We ran DFT (r2SCAN) on K$_2$HgO$_2$ (space group I4/mmm) and found that its density is 4.86 g/cc, its energy relative to competing phases is -224 meV atom⁻¹ and its cohesion energy is 2.77 eV/atom.

When ScPdPt$_6$ (space group P4/mmm) is calculated with DFT (r2SCAN), the density is 17.73 g/cc, the energy relative to competing phases is 5 meV atom⁻¹, the cohesion energy is 5.85 eV/atom and the DOS(E$_F$) is 1.03 per eV per atom.

We ran DFT-PBEsol on Ti2Ge (space group P-62m) and found that its density is 5.87 g/cc, its energy relative to competing phases is 5 meV atom⁻¹ and its DOS(E$_F$) is 0.56 per eV per atom.

We ran r2SCAN+rVV10 on CaCuIn$_3$ (space group Pmma) and found that its density is 6.68 g/cc, its energy relative to competing phases is 20 meV atom⁻¹, its cohesion energy is 3.22 eV/atom and its DOS(E$_F$) is 0.29 per eV per atom.

We ran DFT (r2SCAN) on Ba$_3$OsN$_3$ (space group P6$_3$/m) and found that its density is 6.58 g/cc, its energy relative to competing phases is -104 meV atom⁻¹ and its cohesion energy is 4.79 eV/atom.

When Sr$_3$TaO$_6$ (space group P2$_1$/c) is calculated with r2SCAN+rVV10, the density is 5.95 g/cc, the energy relative to competing phases is 85 meV atom⁻¹ and the cohesion energy is 6.17 eV/atom.

We ran r2SCAN+rVV10 on Tl$_2$ZnSnS$_4$ (space group I$\bar{4}$2m) and found that its density is 6.16 g/cc, its energy relative to competing phases is 30 meV atom⁻¹ and its cohesion energy is 3.37 eV/atom.

We ran r2SCAN+rVV10 on ZnSnAsP (space group I2$_1$2$_1$2$_1$) and found that its density is 5.10 g/cc, its energy relative to competing phases is 4 meV atom⁻¹ and its cohesion energy is 3.18 eV/atom.

We ran DFT-PBEsol on RbY$_3$Pt$_8$ (space group R3m) and found that its density is 14.20 g/cc and its DOS(E$_F$) is 0.75 per eV per atom.

We ran r2SCAN+rVV10 on ErInF6 (space group Fm-3m) and found that its density is 4.42 g/cc and its energy relative to competing phases is 90 meV atom⁻¹.

Experimentally, WN2 (phase not stated) has a density of 7.7 g/cm³ (298 K). When WN$_2$ (space group P6$_4$22) is calculated with DFT (r2SCAN), the density is 5.65 g/cc, the energy relative to competing phases is 173 meV atom⁻¹ and the cohesion energy is 6.15 eV/atom.

We ran r2SCAN+rVV10 on NaLiZnTe$_2$ (space group P3m1) and found that its density is 4.53 g/cc, its energy relative to competing phases is 17 meV atom⁻¹ and its cohesion energy is 2.79 eV/atom.

We ran DFT (r2SCAN) on FeAlO$_4$ (space group P2$_1$/c) and found that its density is 4.56 g/cc, its energy relative to competing phases is 66 meV atom⁻¹ and its cohesion energy is 5.30 eV/atom.

We ran DFT (r2SCAN) on TlBiO$_3$ (space group R$\bar{3}$) and found that its density is 7.94 g/cc, its energy relative to competing phases is 138 meV atom⁻¹ and its cohesion energy is 3.47 eV/atom.

We ran r2SCAN+rVV10 on SbSeS$_5$ (space group P1) and found that its density is 3.03 g/cc, its energy relative to competing phases is 106 meV atom⁻¹ and its cohesion energy is 2.99 eV/atom.

We ran DFT (r2SCAN) on AgCd8Zn3Te12 (space group P1) and found that its density is 5.72 g/cc, its energy relative to competing phases is 28 meV atom⁻¹, its cohesion energy is 2.29 eV/atom and its DOS(E$_F$) is 0.31 per eV per atom.

When antipovite (Cu$_5$O$_2$(PO$_4$)$_2$) is calculated with r2SCAN+U+rVV10, the density is 4.89 g/cc.

We ran DFT (r2SCAN) on NaInTe$_2$ (space group I$\bar{4}$2d) and found that its density is 4.26 g/cc, its energy relative to competing phases is -15 meV atom⁻¹ and its cohesion energy is 2.76 eV/atom.

We ran r2SCAN+rVV10 on Zr$_2$SiAsTe$_2$ (space group P$\bar{4}$m2) and found that its density is 6.40 g/cc, its energy relative to competing phases is 16 meV atom⁻¹, its cohesion energy is 5.10 eV/atom and its DOS(E$_F$) is 0.23 per eV per atom.

When YRh$_5$ (space group P6/mmm) is calculated with DFT (r2SCAN), the density is 10.04 g/cc, the energy relative to competing phases is 79 meV atom⁻¹, the cohesion energy is 5.54 eV/atom and the DOS(E$_F$) is 1.16 per eV per atom.

We ran DFT (r2SCAN) on wurtsalt ZnZrN2 (space group P3m1) and found that its density is 6.23 g/cc, its energy relative to competing phases is -57 meV atom⁻¹ and its cohesion energy is 5.30 eV/atom.

When TiTaOs$_2$ (space group Fm$\bar{3}$m) is calculated with DFT (r2SCAN), the density is 16.54 g/cc, the energy relative to competing phases is 33 meV atom⁻¹, the cohesion energy is 7.79 eV/atom and the DOS(E$_F$) is 0.72 per eV per atom.

When Sc$_2$AuZn$_{16}$ (space group R3m) is calculated with DFT (r2SCAN), the density is 7.74 g/cc, the energy relative to competing phases is 2 meV atom⁻¹, the cohesion energy is 2.08 eV/atom and the DOS(E$_F$) is 0.28 per eV per atom.

We ran DFT (r2SCAN) on MgZnSi2As4 (space group I-4) and found that its density is 4.12 g/cc, its energy relative to competing phases is 13 meV atom⁻¹ and its cohesion energy is 3.33 eV/atom.